Calculated properties

PbCdI4 in C2/m, Bi substituting for Cd, 1 in 6 by r²SCAN+D3(BJ) -> cell parameter a 15.89 Å, cell parameter along the b axis 4.446 Å, c lattice constant 7.777 Å, avg. dopant–NN distance (6 neighbors) 3.232 Å, ΔV_atom/V_atom 0.990 %
(001) AlCu₂Co₂ surface in I4/mmm, 14.2-Å-thick slab by HSE06 (remark: doubtful: it includes the strain energy of another functional's geometry) -> γ_surf 0.55 J m-2
(001) Ru₃Cr surface in Pmmn, 4.6-Å-thick slab by optB88-vdW -> density of states N(E) averaged over approximately EF ± 0.2 eV 1.344 states/eV per atom
purple plague (AuAl2) in Fm-3m, (311) surface, 5.4 Å film by r²SCAN -> average nearest-neighbor distance 2.538 Å, slab thickness between the outermost nuclei 4.290 Å, shortest interatomic distance 2.494 Å
(100) Sn₅Se₅S surface in C2/m, 12.2-Å-thick slab by r²SCAN+SOC (remark: doubtful: it includes the strain energy of another functional's geometry) -> γ_surf 0.44 J m-2
Rh₆ZrGe₄ in P6̄m2, tin on the germanium site (6-fold site), 8.33% Sn substitution by HSE06 -> density of states N(E) averaged over approximately EF ± 0.4 eV 0.303 states/eV per atom
Cu₃Ca₂SrO₆ in C2/m by SevenNet-0 (machine-learned potential) -> formation energy -1.78 eV per atom
(100) NiSrGe₂ surface in Cmmm, 10.3-Å-thick slab by SG4 -> workfunction 3.46 eV
GaAl₃Hf₈S₂ in P1 by PET-OMAD-S (machine-learned potential) (remark: doubtful: it relaxed to a cell whose proportions differ from the given one's by over 8%) -> GH 57.21 GPa, Hill Young's modulus EH 147.9 GPa, highest phonon frequency at q = 0 for the cell used in the calculation 423.4 cm^-1, mixing enthalpy with respect to C2/m Hf₄Ga₂S and C2/m Hf₄Al₂S 1.072 meV/atom, Poisson's ratio (Voigt–Reuss–Hill average) 0.292, vL (polycrystal) 4.324 km/s
SrTa2Nb2O6 in P4/mmm by r²SCAN -> density of states N(E) averaged over approximately EF ± 0.4 eV 0.211 states/eV per atom
La₄SbSe₃ in I4/mmm, lead on the antimony site, 1/5 substitution by r²SCAN -> cell parameter a 6.245 Å, c lattice constant 12.46 Å, avg. dopant–NN distance (6 neighbors) 3.146 Å, ΔV_atom/V_atom 0.310 %
TiNb, (110) film, about 14 Å thick, with Fe for the outermost Nb by PBEsol -> workfunction 4.01 eV
(101) AlTa surface in I4₁/amd, 10.7-Å-thick slab by HSE03 (remark: doubtful: it includes the strain energy of another functional's geometry) -> γ_surf 2.18 J m-2
full-Heusler Co₂MnGe, gallium on the germanium site, 1/8 substitution by PBEsol -> density of states N(E) averaged over approximately EF ± 0.4 eV 0.416 states/eV per atom, spin polarization near the Fermi level 67.37 %, net spin magnetic moment per cell 39.01 μ_B, largest single-site spin moment (m_max) 2.945 μ_B
CdNa₂Br₄ in Cmmm, rubidium on the sodium site, 1/8 substitution by PET-MAD-S 1.6 (machine-learned potential) -> ΔE_sub -0.03 eV
Ba2PdGa2, (001) film, about 11 Å thick (on the ordered crystal's own axes), with Cd for the outermost Ga by PBEsol -> average nearest-neighbor distance 2.939 Å, geometric thickness (center to center of the outermost atoms) 8.146 Å, distance from a substituted site to the nearest host atom in the film 2.929 Å